Calculated properties

Within DFT-r2SCAN, rhombohedral FrKI2 (space group R-3m) is found to have a calculated electronic band gap of 4.2 eV.